Compound	Symmetry	Functional	Result
ZnBa<sub>2</sub>GeO	P2<sub>1</sub>/m	r2SCAN+rVV10	b-axis hole effective mass 0.11 m_0; hole effective mass along c 2.1 m_0; effective hole mass m<sub>h</sub> along the reciprocal axis a* 6.6 m_0
Rh<sub>2</sub>LaGe<sub>2</sub>	P4/nmm	DFT (r2SCAN)	G 49.1 GPa; modulus of elasticity 132 GPa; Poisson's ratio σ 0.34; calculated density 8.75 g cm⁻³; bulk modulus −V(∂P/∂V) 140 GPa; universal anisotropy index (5G_V/G<sub>R</sub> + K<sub>V</sub>/K<sub>R</sub> − 6) 0.13